* c-BN, Ti substituting for B, total magnetic moment 1 μB for q = 0 and 2 μB for q = -1: HISS (remark: such values missed their lab check) emission width at 0 K (hole capture at charge -1) 0.61 eV